Computed values

Q: What does r2SCAN give for rhombohedral Bi2GeTe4 (R-3m)?
A: The magnetic moment is 0.0 μ_B/atom.

Task: estimate the r²SCANh result for monoclinic ordered Rb0.5K0.5NbO3 (Pm).
Answer: magnetic moment 0.0 μ_B/atom

Q: What does r2SCAN give for Ba2FeOsO6 (P63mc)?
A: The magnetic moment is 0.2 μ_B/atom.

Task: estimate the r²SCAN+rVV10 result for triclinic CaSiO(OH)3Cl (P1).
Answer: magnetic moment 0.0 μ_B/atom

Q: What does r²SCAN+U+rVV10 give for trigonal Cs3W2Cl9 (P-3m1)?
A: The magnetic moment is 0.0 μ_B/atom.

Q: What does PBE give for hexagonal YCo3Si2 (P6/mmm)?
A: The magnetic moment is 0.0 μ_B/atom.

Q: What does PBE give for tetragonal CsH4BO4 (I-4)?
A: The magnetic moment is 0.0 μ_B/atom.

Task: estimate the r2SCAN result for orthorhombic KCaH3 (Pnma).
Answer: magnetic moment 0.0 μ_B/atom

Q: What does r2SCAN give for cubic LuIr2Al (Fm-3m)?
A: The magnetic moment is 0.0 μ_B/atom.

Task: estimate the r2SCAN result for orthorhombic Ce3Tl5 (Cmcm).
Answer: magnetic moment 0.1 μ_B/atom

Q: What does PBE give for rocksalt manganese mononitride (Fm-3m)?
A: The magnetic moment is 0.0 μ_B/atom.

Task: estimate the PBE result for NaB12 (Fm-3m).
Answer: magnetic moment 0.0 μ_B/atom

Task: estimate the r2SCAN result for rhombohedral YNb3N4 (R-3m).
Answer: magnetic moment 0.0 μ_B/atom

Q: What does r2SCAN give for rocksalt calcium telluride?
A: The magnetic moment is 0.0 μ_B/atom.

Task: estimate the r2SCAN result for ScOs2B2 (Fddd).
Answer: magnetic moment 0.0 μ_B/atom

Q: What does PBE give for monoclinic Sr(IO3)2 (strontium iodate) (P21)?
A: The magnetic moment is 0.0 μ_B/atom.